{"compound": "SnPb₄S₂Se₃", "space_group": "No. 166", "system": "-1% isotropic strain within the (0001) plane", "method": "DFT-r2SCAN", "atomic volume [Å3/atom]": 28}
{"compound": "MgSn₂Pb₂S₅", "space_group": "No. 160", "system": "at p = 6 GPa", "method": "DFT-HSE06", "calculated energy gap [eV]": 0.0}
{"compound": "C10H24N2NiO6", "space_group": "C2", "method": "TASK", "magnetization M [μ_B/atom]": 0.0}
{"compound": "Mg₄Na₂KCsP₄", "space_group": "No. 107", "method": "PET-OMAD-S (machine-learned potential)", "atomic volume [Å3/atom]": 25}